Computed values

Formula & Space group & Case & Functional & Remark & Result & measured \\
\hline
LaCoGe$_2$ & Cmcm, orthorhombic & - & HISS & - & average DOS within approximately ±0.2 eV of the Fermi level 0.359 states/eV per atom & - \\
VCo$_2$Si$_3$ & R3m, rhombohedral & Mn$_\text{Co}$ (next to 5 Si and 3 V), 1 of 8 replaced & r²SCAN & - & a-axis length 3.738 Å; cell parameter along the c axis 19.24 Å; ⟨d$_{NN}$⟩ (dopant site, 8-fold coordination) 2.311 Å; relative change in volume per atom 0.634 % & - \\
L12 CrNi$_3$ & - & - & PBEsol+DMFT & - & largest long-lived d-shell local moment in the paramagnetic state 2.776 μ_B; largest unscreened (instantaneous) d-shell local moment 3.256 μ_B & - \\
Sr$_2$PoS & P4/mmm, tetragonal & - & HSE & - & B$_0$ 38 GPa & - \\
MoCr2 & Fd-3m & neutral Mo-on-Cr antisite, 24-atom cell, Mo-rich & PET-OMat-S (machine-learned potential) & - & energy of formation 0.67 eV & - \\
Co$_6$AlAgCu$_6$ & Pm, monoclinic & - & EAM (force field) & - & atomic volume 12.4 Å3/atom & - \\
PtGeS & Pca2$_1$, orthorhombic & (100) face, 11.7 Å thick film & GGA-PBEsol & doubtful: the gap is so narrow that the bands may be crossed or inverted & calculated electronic band gap 0.07 eV & - \\
Sr$_2$Pd$_4$CuSn$_3$ & P$\bar{4}$m2, tetragonal & Pt$_\text{Pd}$ (site 1 of 3), 1 of 16 replaced & GGA-PBEsol & - & ΔE$_{sub}$ -0.09 eV & - \\
calcium monoselenide & P6$_3$/mmc, hexagonal & - & HSE & - & calculated electronic band gap 2.58 eV & CaSe (NaCl structure, Fm-3m): band gap = 3.85 eV (2 K, indirect, X-Gamma) \\
ferroelectric orthorhombic hafnium(IV) oxide & - & - & GGA-PBEsol & - & strong-absorption edge at α = 10 × 10⁴ cm⁻¹ 4.973 eV; optical reflectivity at a wavelength of 589 nm 16.06 %; 589 nm refractive index 2.337; extinction coefficient k at 589 nm 0.000; 193 nm refractive index 2.965; extinction coefficient k at 193 nm 0.999 & HfO2 (phase not stated): refractive index = 1.95 (infrared) \\
MgBi$_2$F$_{12}$ & P$\bar{1}$, triclinic & - & r2SCAN+D4 & - & calculated electronic band gap 3.40 eV & - \\
Ag2GaS3 & Cc & (010) surface, 6.0 Å film & DFT-LDA & doubtful: it includes the strain energy of another functional's geometry & surface energy γ 0.63 J m-2 & - \\
SrPdP & P$\bar{6}$m2, hexagonal & - & BLYP & - & average DOS within approximately ±0.2 eV of the Fermi level 0.468 states/eV per atom; avg. Fermi velocity v$_F$ 5.748 10⁵ m/s & - \\
Cu$_2$HgSiSe$_4$ & Pmn2$_1$, orthorhombic & - & r2SCAN+D4 & - & calculated largest E$_g$ near the Fermi energy 0.302 eV; calculated occupied-unoccupied gap 0.302 eV & - \\
Co2Ni2InSb & P-6m2 & (11-20) surface, 8.5 Å film & HSE & not the ground state & average DOS within approximately ±0.2 eV of the Fermi level 0.309 states/eV per atom; electron spin polarization in an energy window around E$_F$ -10.96 %; max. atomic spin moment m$_s$ 2.071 μ_B & - \\
SnGeSi & P$\bar{3}$m1, trigonal & neutral Si$_\text{Sn}$, 24-atom cell, chemical potentials of the pure elements & DFT-LDA & doubtful: it includes the strain energy of another functional's geometry & energy of formation 0.04 eV & - \\
MnAu$_2$Al & P4/mmm, tetragonal & neutral V$_\text{Mn}$, 32-atom cell, chemical potentials of the pure elements & MACE-MPA-0 (machine-learned potential) & not the ground state & energy of formation 0.16 eV & - \\
La$_2$Pd$_2$Sn & P4/mbm, tetragonal & (100) face, 11.7 Å thick film & HSE & doubtful: it includes the strain energy of another functional's geometry & surface energy γ 1.13 J m-2 & - \\
Sc$_2$ZrN$_3$ & - & thin (001)-oriented layer, t$_{film}$ ≈ 10 Å, surface ∥ parent {110}_cubic & r²SCAN & - & calculated electronic band gap 0.00 eV & - \\
Ti$_5$Sb$_3$ & I4/mcm, tetragonal & - & MS-B86bl & - & average DOS within approximately ±0.4 eV of the Fermi level 0.936 states/eV per atom & - \\
Zr$_3$TaN$_2$ & Cmcm, orthorhombic & - & r²SCAN & - & a-axis length 7.682 Å; lattice parameter b 7.393 Å; cell parameter along the c axis 6.487 Å & - \\
strontium mononitride & C2/m, monoclinic & O$_\text{N}$ (6-fold site), 1 of 16 replaced & HSE & - & average DOS within approximately ±0.4 eV of the Fermi level 0.347 states/eV per atom & - \\
Li$_2$PdTeO$_6$ & R3, rhombohedral & neutral Te$_\text{i}$, supercell size: 40 atoms & HSE & - & calculated largest E$_g$ near the Fermi energy 1.920 eV; calculated occupied-unoccupied gap 1.920 eV & - \\
Sr$_2$Sb & I4/mmm, tetragonal & (100) face, 4.9 Å thick film & r²SCAN & - & E$_{vac}$ − E$_{CBM}$ 2.08 eV & - \\